Cs2KAuF6 (Fm-3m); DFT (LDA) (remark: doubtful: a missing or small moment may come from starting with too little spin, or none); lowest optical phonon frequency at Γ (imaginary shown as negative): -25.43 cm^-1
Cd₃N₂ (P3̄m1, trigonal); DFT (r2SCAN); lowest optical phonon frequency at Γ (imaginary shown as negative): 76.84 cm^-1
KTlI₂ (R3m, rhombohedral), [112̄0] axis strained uniaxially by +3%; DFT (r2SCAN); lowest optical phonon frequency at Γ (imaginary shown as negative): 38.42 cm^-1; mean clamped-ion dielectric constant: 3.645; zero-frequency electronic refractive index (directional average): 1.909
BaScSe₂F (P4/mmm, tetragonal); PET-MAD-S 1.6 (machine-learned potential); lowest optical phonon frequency at Γ (imaginary shown as negative): 66.41 cm^-1; κ_l,avg (300 K): 4.915 W m⁻¹ K⁻¹; 300 K lattice thermal conductivity (LTC) transverse to the c axis: 4.038 W m⁻¹ K⁻¹; lattice thermal conductivity κ_L along c at 300 K: 6.669 W m⁻¹ K⁻¹; mean phonon thermal conductivity κ_ph at 300 K, excluding phonon-isotope scattering: 4.971 W m⁻¹ K⁻¹
GaAlBiSb (Cc, monoclinic); DFT (r2SCAN); lowest optical phonon frequency at Γ (imaginary shown as negative): 48.65 cm^-1
CdI2-type VI₂, [11̄00] axis strained uniaxially by -1.5%; DFT (LDA); lowest optical phonon frequency at Γ (imaginary shown as negative): 96.87 cm^-1
SOCl₂ (P2₁/m, monoclinic), 2 GPa; r²SCAN+D3(BJ); lowest optical phonon frequency at Γ (imaginary shown as negative): 57.82 cm^-1
ordered Mg₀.₈₇₅Zn₀.₁₂₅O (Cmmm, orthorhombic); DFT (PBEsol); lowest optical phonon frequency at Γ (imaginary shown as negative): 175.9 cm^-1; κ_l,avg (300 K): 19.97 W m⁻¹ K⁻¹; mean phonon thermal conductivity κ_ph at 300 K, excluding phonon-isotope scattering: 20.81 W m⁻¹ K⁻¹